LDA run on I3Sb, atomically thin sheet, strained -1.6% along both in-plane axes (remark: without LO-TO splitting) finished: highest phonon wavenumber at q = 0 (without LO–TO splitting) = 196 cm^-1
MACE-MPA-0 (machine-learned potential) run on AlCu2Ru (space group P4/mmm, No. 123) (remark: without LO-TO splitting) finished: highest phonon wavenumber at q = 0 (without LO–TO splitting) = 259 cm^-1
PBE run on AlGaInN3 (space group Imm2, No. 44) (remark: without LO-TO splitting) finished: highest phonon wavenumber at q = 0 (without LO–TO splitting) = 599 cm^-1
PBEsol run on NNb (space group P6_3/mmc, No. 194), fixed HfN cell (remark: without LO-TO splitting) finished: highest phonon wavenumber at q = 0 (without LO–TO splitting) = 609 cm^-1